monoclinic Mg4Te3Se [Cm, No. 8] by vdW-DF-C09 (remark: doubtful: it includes the strain energy of another functional's geometry) => formation energy referenced to the P63mc phases of MgTe and MgSe 14.25 meV atom⁻¹